* Nb3Al8 (#12): vdW-DF2 density of states within about 0.4 eV of the Fermi level 0.411 states/eV per atom
* Hg3Zn5Te8 (#8): DFT (PBEsol) computed widest gap near the Fermi level 0.263 eV, computed gap between filled and empty levels 0.263 eV
* PdPtNi3GeSi3 (#6): LAK (remark: doubtful: it includes the strain energy of another functional's geometry) energy of mixing from Pd2Ni3GeSi3 and Pt2Ni3GeSi3 in the Amm2 structure -6.487 meV/atom
* Ca2PdCuAl4 (010) (#38), 8.3 Å film: DFT (PBEsol) density of states within about 0.2 eV of the Fermi level 0.535 states/eV per atom
* GaAl3Sb4 (Pmm2): DD-r2SCANH computed widest gap near the Fermi level 1.419 eV, computed gap between filled and empty levels 1.419 eV
* SrRhAs (#194): TM density of states within about 0.2 eV of the Fermi level 0.879 states/eV per atom
* YP5 (P21/m), (001) surface, 5.2 Å film: DFT (PBEsol) (remark: doubtful) work function 4.69 eV
* BaSr2Mg (C2/m), Cd substituting for Mg, 1 in 8: SCAN+rVV10 density of states within about 0.4 eV of the Fermi level 1.075 states/eV per atom
* Co2Pt3Cu3 (#160), Ga_Co center (next to 6 Co and 6 Cu), 25% Ga: GAM density of states within about 0.4 eV of the Fermi level 0.836 states/eV per atom, spin polarisation near the Fermi level -38.77 %, net spin moment of the cell 6.924 μB, largest spin moment on one atom 1.994 μB
* Mg3MoO6 (R3), Au substituting for Mg (site 2 of 3), 16.7% Au: MGGAC net spin moment of the cell 0.996 μB, largest spin moment on one atom 0.461 μB
* Sn3Ge3Se5Te (#1): r2SCANh computed widest gap near the Fermi level 0.581 eV, computed gap between filled and empty levels 0.581 eV
* Cs2NiCl5 (#107), Vac_Cl^{0} center (site 1 of 2), 32-atom cell: r2SCAN+rVV10 net spin moment of the cell 3 μB, largest spin moment on one atom 0.953 μB
* In5Ga3As3Sb5 (#8), Te_As center (site 1 of 3), 1 in 6: HSE06 hybrid DFT computed gap between filled and empty levels 0.000 eV
* Na2Li2PbSb2, (10-11) thin film, about 8 Å thick (on the ordered crystal's own axes), with In for the outermost Li: WC electron affinity 3.49 eV
* SrY2Al9 (#166), Y_i^{0} center, 48-atom cell: DFT-LDA density of states within about 0.4 eV of the Fermi level 0.490 states/eV per atom
* LiSc2NbO6 (#146), W_Nb center, 1 in 4: BEEF-vdW (remark: doubtful: differences from other cells or methods may come from unequal k-meshes, smearings or other settings) largest spin moment on one atom 0.563 μB
* TiFeCoGa (F-43m), (110) surface, 8.1 Å film: r2SCAN meta-GGA (remark: doubtful) surface energy 2.31 J/m²
* Cd3Hg2S4Se (100) (#119), 8.3 Å film: HISS electron affinity 4.28 eV
* Cs2Na2Tl2BiSb (#6): r2SCAN meta-GGA (remark: doubtful: the result may have an error that comes from the set-up or the analysis) electron effective mass 0.31 electron masses
* WRuB4 (#187), Hf_W center, 1 in 4: HSE06 hybrid DFT density of states within about 0.4 eV of the Fermi level 0.236 states/eV per atom
* FeNi5W2 (I4/mmm): MACE-MPA-0 (machine-learned potential) elastic Debye temperature 393.5 K
* Zr3GeN (#63), C_N center, 1 in 6: DFT (PBEsol) substitution energy 2.04 eV
* InSb2Te4 (#166): HSE03 computed band gap 0.00 eV
* Cs3SO4F (#215), O_i^{0} center, 36-atom cell: DSH net spin moment of the cell 2 μB
* Ta6MnAl6 (#166): DFT (PBEsol) (remark: not the ground state) density of states within about 0.4 eV of the Fermi level 0.673 states/eV per atom, spin polarisation near the Fermi level -7.76 %, largest spin moment on one atom 1.849 μB
* YRhAu2 (#139): DFT-LDA elastic Debye temperature 270.3 K
* GaAl4P2Sb3 (#44), Vac_Sb^{0} center (next to 4 Al), 30-atom cell: SCAN+rVV10 net spin moment of the cell 1 μB, largest spin moment on one atom 0.127 μB
* CoGa2 (Cmcm), (010) surface, 12.6 Å film: MS-PBEl (remark: doubtful: it includes the strain energy of another functional's geometry) surface energy 1.38 J/m²
* Rh3Pt13 (Amm2), neutral Pt vacancy (site 2 of 7), 32-atom cell: DFT-LDA density of states within about 0.4 eV of the Fermi level 1.580 states/eV per atom
* V7Mo2 (C2/m), (100) surface, 9.0 Å film: DFT-LDA work function 4.13 eV
* Tl2MnSiSe4 (#121), Vac_Si^{0} center, 32-atom cell: r2SCAN meta-GGA (remark: not the ground state) mean outward shift of the defect site's first shell of neighbours 0.232 Å, largest shift of a host atom 0.543 Å
* Ge2O3, Se substituting for O in a sheet, 1 in 18: r2SCAN meta-GGA (remark: doubtful) electron affinity 2.46 eV